r²SCAN gives Ag$_2$CuSbS$_4$ (I-4) (temperature: 300) a κ$_L$ along c at 300 K (r2SCAN-BTE) of 0.56 W/m·K.
r²SCAN gives Zn$_2$SiTe$_4$ (I-4) (temperature: 300, grain: 20) a κ$_L$ along c at 300 K (r2SCAN-BTE) of 4.16 W/m·K.
r²SCAN predicts that ordered MgSe$_{0.2}$S$_{0.8}$ (R-3m) (temperature: 300) has a κ$_L$ along c at 300 K (r2SCAN-BTE) of 4.88 W/m·K.
r²SCAN predicts that the silver magnesium gallium selenide AgMg$_2$GaSe$_4$ (Pmn2$_1$) (temperature: 300) has a κ$_L$ along c at 300 K (r2SCAN-BTE) of 2.13 W/m·K.
r²SCAN gives the silver zinc gallium sulfide AgZnGaS$_3$ (C222$_1$) (temperature: 300) a κ$_L$ along c at 300 K (r2SCAN-BTE) of 2.63 W/m·K.
r2SCAN+rVV10 predicts that ordered CdTe$_{0.25}$S$_{0.75}$ (I-42m) (temperature: 300) has a κ$_L$ along c at 300 K (r2SCAN-BTE) of 4.17 W/m·K.
r2SCAN+rVV10 predicts that HgGa$_4$Sb$_4$Te (Cm) (temperature: 300) has a κ$_L$ along c at 300 K (r2SCAN-BTE) of 2.42 W/m·K.
r2SCAN+rVV10 gives chalcopyrite copper indium disulfide (temperature: 300) a κ$_L$ along c at 300 K (r2SCAN-BTE) of 10.58 W/m·K. In experiments on it, the thermal conductivity is 0.037 W/(cm K), or 3.7 W/(m K) (chalcopyrite).